Simulation summary

r²SCAN run on orthorhombic MgSiN2 [Pna21] finished: ε∞ (r2SCAN) = 4.07
r²SCAN run on Be2Si2C3 [No. 137] finished: ε∞ (r2SCAN) = 6.76
r²SCAN run on Sr2BeAs2 [No. 59] finished: ε∞ (r2SCAN) = 8.51
r²SCAN run on MgNb2O4 [No. 58] finished: ε∞ (r2SCAN) = 8.29
r²SCAN run on Bi2Si2O7 [No. 41] finished: ε∞ (r2SCAN) = 3.71
r²SCAN run on KNa2Cu2AgP2 [No. 13] finished: ε∞ (r2SCAN) = 9.63
r²SCAN run on Li4Sr4Sb3As [No. 6] finished: ε∞ (r2SCAN) = 8.34
r²SCAN run on ScGaO3 [C2/m] finished: ε∞ (r2SCAN) = 3.85
r²SCAN run on ZnGeWO6 [No. 149] finished: ε∞ (r2SCAN) = 4.95
r²SCAN run on hexagonal La2O3 [P-3m1] finished: ε∞ (r2SCAN) = 4.45; vs measured: electronic permittivity = 4 (from refractive index squared)
r²SCAN run on CuGaW2O8 [No. 15] finished: ε∞ (r2SCAN) = 6.87
r²SCAN run on HgGa2SnAsP3 [No. 8] finished: ε∞ (r2SCAN) = 12.25
r²SCAN run on Cs2ThCl4F2 [C2/m] finished: ε∞ (r2SCAN) = 2.61
r²SCAN run on CdZn2F6 [P42/mnm] finished: ε∞ (r2SCAN) = 2.43
r²SCAN run on Ga2O3 [No. 164] finished: ε∞ (r2SCAN) = 3.81; vs measured: Ga2O3 (C2/m): electronic permittivity = 3.7 (square of refractive index)
r²SCAN run on NaLiSc2Te4 [No. 164] finished: ε∞ (r2SCAN) = 8.82
r²SCAN run on Si39C41 [No. 5] finished: ε∞ (r2SCAN) = 6.57
r²SCAN run on Be7O6S [No. 146] finished: ε∞ (r2SCAN) = 3.40
r²SCAN run on Zn2InGaAl2Sn2N8 [No. 7] finished: ε∞ (r2SCAN) = 5.85
r²SCAN run on CaTeO4 [No. 13] finished: ε∞ (r2SCAN) = 3.52
r²SCAN run on ordered Mg0.25Zn0.75Te [No. 215] finished: ε∞ (r2SCAN) = 7.02
r²SCAN run on Hg3ZnS4 [P-43m] finished: ε∞ (r2SCAN) = 8.70
r²SCAN run on Li2Ba2AgAsTe2 [No. 164] finished: ε∞ (r2SCAN) = 7.60
r²SCAN run on Pd2S3 [No. 59] finished: ε∞ (r2SCAN) = 9.83